Calculated properties

Within r²SCAN on HSE06 geometries, the $\mathrm{Ga_{Zr}}$-$\mathrm{F_{i}}$ associate in monoclinic ZrO$_{2}$ (charge -1, spin 1/2, about C1 symmetry, nucleus: F with 3 Zr at 2.15 to 2.68 Å and 3 O at 2.38 to 2.45 Å, part of the defect, 2.38 Å from the atom with the most spin) (remark: this charge is never the stable one; in a test radical the isotropic part was over 25% off the all-electron value) is found to have an isotropic ¹⁹F hyperfine coupling a of -7.51 MHz and an axial ¹⁹F hyperfine coupling b (A∥ = a + 2b) of -3.23 MHz.

Within r²SCAN on HSE06 geometries, the $\mathrm{F_{O}}$-$\mathrm{Y_{Al}}$ associate in alpha-Al$_{2}$O$_{3}$ in R$\bar{3}$c, no. 167 (charge 0, spin 1/2, about C1 symmetry, nucleus: F with 2 Al at 1.72 to 1.86 Å and 1 Y at 2.12 Å, part of the defect, 2.12 Å from the atom with the most spin) (remark: this charge is never the stable one; in a test radical the isotropic part was over 25% off the all-electron value) is found to have an isotropic ¹⁹F hyperfine coupling a of 586 MHz and an axial ¹⁹F hyperfine coupling b (A∥ = a + 2b) of 84.1 MHz.

F on O's site next to F on O's site in α-quartz GeO2 in P3121 (charge -1, spin 1/2, about C1 symmetry, nucleus: F with 1 Ge at 1.73 Å, part of the defect, 2.58 Å from the atom with the most spin) was studied in r²SCAN on HSE06 geometries (remark: this charge is never the stable one; in a test radical the isotropic part was over 25% off the all-electron value), where its isotropic ¹⁹F hyperfine coupling a equals 371 MHz and its axial ¹⁹F hyperfine coupling b (A∥ = a + 2b) equals 32.8 MHz.

Within r²SCAN on HSE06 geometries, the $\mathrm{Zr_{In}}$-$\mathrm{F_{i}}$ associate in bixbyite In$_{2}$O$_{3}$ (charge +1, spin 1/2, on the In site with 6 O at a mean 2.19 Å, about C1 symmetry, nucleus: F with 1 Zr at 2.09 Å, 1 In at 2.17 Å and 1 O at 2.23 Å, part of the defect, 2.23 Å from the atom with the most spin) (remark: a lower, rearranged state exists; in a test radical the isotropic part was over 25% off the all-electron value) is found to have an isotropic ¹⁹F hyperfine coupling a of 149 MHz and an axial ¹⁹F hyperfine coupling b (A∥ = a + 2b) of 156 MHz.